Simulation summary

## B1 C3 N1 in R3m
r2SCAN meta-GGA results
modulus of rigidity (G): 105 GPa
E: 252 GPa

## Mn1 Ti1 W2 in F-43m
r2SCAN meta-GGA results
formation energy from the elements: 0.01 eV per atom

## Ti6CN3 in P21/m
r²SCAN+DMFT at 600 K with a fixed double counting results
smaller of the magnetic-ion shares of the valence and conduction band edge states in DMFT, taken as 0 when no gap exists or a wide band sets it: 0.00 %

## Hf1 Mo1 O4 in P-4m2
r²SCAN+U results
formation energy from the elements: -2.95 eV per atom

## Ag1 O5 Sm1 U1 in P2_1/c
r2SCAN meta-GGA results
mean atomic volume: 15.0 Å^3/atom

## Al1 Li1 S8 Sc4 in F-43m
r2SCAN meta-GGA results
magnetic moment per atom: 0.00 μB per atom

## CaCr6Sn in I4/mmm
r2SCAN meta-GGA results
ρ: 5.89 g/cm^3
decomposition energy (negative if stable): 204 meV atom⁻¹
E_coh: 3.27 eV per atom
density of states at the Fermi level: 0.28 per eV per atom

## Cs2 Cu1 Ga1 I6 in Pm
r²SCAN+rVV10 results
mean atomic volume: 42.2 Å^3/atom

## ordered Sc0.5Ga0.5N in Pmc2_1
r2SCAN meta-GGA results
mean atomic volume: 12.8 Å^3/atom

## antimony thiophosphate (SbPS4) in P2_1
r²SCAN+rVV10 results
ρ: 3.16 g/cm^3
E_coh: 3.40 eV per atom

## Ga3S4 in Cc
r²SCAN+rVV10 results
formation energy from the elements: -0.79 eV per atom

## In1 O3 V1 in C2
r²SCAN+U results
mean atomic volume: 11.7 Å^3/atom